[r2SCAN+rVV10] TlMgTeI in P3m1, No. 156: energy separation between the two highest valence bands = 0.61 eV
[r2SCAN meta-GGA] Ti3TeO8 in P1: energy separation between the two highest valence bands = 0.58 eV
[r2SCAN meta-GGA] Ba4Bi3SbO12 in C2/m, No. 12: energy separation between the two highest valence bands = 0.43 eV
[r2SCAN meta-GGA] AcAu3Sc4O12 in Im-3, No. 204: energy separation between the two highest valence bands = 0.09 eV
[r2SCAN+rVV10] Ba2Zr6BCl17 in I4/m, No. 87: energy separation between the two highest valence bands = 0.00 eV
[r2SCAN+rVV10] K2PmTbSe4 in P2/m: energy separation between the two highest valence bands = 0.00 eV
[r2SCAN+rVV10] C10H8Br2Fe in P21: energy separation between the two highest valence bands = 0.00 eV
[r2SCAN meta-GGA] Cs2RbKV2O7 in C2/m, No. 12: energy separation between the two highest valence bands = 0.01 eV
[r2SCAN+rVV10] C7HClKNO4 in P21/c: energy separation between the two highest valence bands = 0.00 eV
[r2SCAN+rVV10] PbMg3Cl8 in R-3m, No. 166: energy separation between the two highest valence bands = 1.04 eV
[r2SCAN+rVV10] C12H12BIN2O3 in P-1, No. 2: energy separation between the two highest valence bands = 0.11 eV
[r2SCAN+rVV10] C13H16N4O2 in P21212, No. 18: energy separation between the two highest valence bands = 0.00 eV
[r2SCAN meta-GGA] Tl2AgIn3F12 in R-3m, No. 166: energy separation between the two highest valence bands = 0.00 eV
[r2SCAN+rVV10] Tl2TbDyS4 in P2/m, No. 10: energy separation between the two highest valence bands = 0.80 eV
[r2SCAN+rVV10] Cs3Sn2Cl7 in I4/mmm, No. 139: energy separation between the two highest valence bands = 0.48 eV
[r2SCAN meta-GGA] Ag2CdZn3Ga2S8 in P1, No. 1: energy separation between the two highest valence bands = 0.01 eV
[r2SCAN+rVV10] C7H14Cl2O3 in Pmn21, No. 31: energy separation between the two highest valence bands = 0.00 eV
[r2SCAN+rVV10] MgSb2Se4 in C2/m, No. 12: energy separation between the two highest valence bands = 0.38 eV
[r2SCAN meta-GGA] CaAg2F8 in I422, No. 97: energy separation between the two highest valence bands = 0.09 eV
[r2SCAN meta-GGA] BaIn2ZrF8 in P2/m, No. 10: energy separation between the two highest valence bands = 0.68 eV
[r2SCAN meta-GGA] KZn4As3 in R-3m, No. 166: energy separation between the two highest valence bands = 0.00 eV
[r2SCAN+rVV10] Hg2GeSe4 in I-4, No. 82: energy separation between the two highest valence bands = 0.00 eV
[r2SCAN+rVV10] C6H12CaO14P2 in P-1, No. 2: energy separation between the two highest valence bands = 0.01 eV
[r2SCAN meta-GGA] Ba7H12Cl2 in P-6, No. 174: energy separation between the two highest valence bands = 0.00 eV
[r2SCAN+rVV10] RbLiTlCl3 in P21/m: energy separation between the two highest valence bands = 0.22 eV
[r2SCAN meta-GGA] Sr5Si2N6 in C2/m, No. 12: energy separation between the two highest valence bands = 0.03 eV
[r2SCAN meta-GGA] Nd2W2O9 in P21/c, No. 14: energy separation between the two highest valence bands = 0.00 eV
[r2SCAN+rVV10] C12H9N3O2S in P-1: energy separation between the two highest valence bands = 0.17 eV
[r2SCAN+rVV10] C20H24BrNO3 in P1, No. 1: energy separation between the two highest valence bands = 0.20 eV
[r2SCAN+rVV10] Cs4CuAuAs2 in C2/m, No. 12: energy separation between the two highest valence bands = 0.65 eV
[r2SCAN meta-GGA] CaSe2O5 in Pbcn, No. 60: energy separation between the two highest valence bands = 0.00 eV
[r2SCAN meta-GGA] Pm(BH4)3 in Fm-3c, No. 226: energy separation between the two highest valence bands = 0.00 eV